Calculated properties

Within PET-OMat-S (machine-learned potential), In3GaAs2Sb2 (Pmm2) (uniaxial strain ε = -1% along [010]) is found to have an atomic volume of 31.3 Å3/atom.
Ca8InN4 (calcium indium nitride) (R-3m) was studied in PET-OMat-S (machine-learned potential), where its atomic volume equals 26.8 Å3/atom.
MgHgZnCdS4 (Cm) was studied in GGA-PBEsol, where its atomic volume equals 22.8 Å3/atom.
Within r²SCAN, LiZrIrSn (P-43m) is found to have an atomic volume of 17.2 Å3/atom.